With DD-PBE0 on HSE06 geometries, we obtain for the complex formed by tantalum substituting for hafnium and lanthanum substituting for hafnium in baddeleyite-type HfO2 (charge state -1, total spin 1/2, approximate point group C1) a sum of Hf atomic spin populations of 0.08 electrons, a sum of La atomic spin populations of 0.00 electrons, a sum of O atomic spin populations of 0.26 electrons and a sum of Ta atomic spin populations of 0.66 electrons.